Calculations on SrPb3Zr4Se12 [No. 6] with DFT-r2SCAN yield a hole conductivity effective mass (directional harmonic mean) of 0.654 mₑ.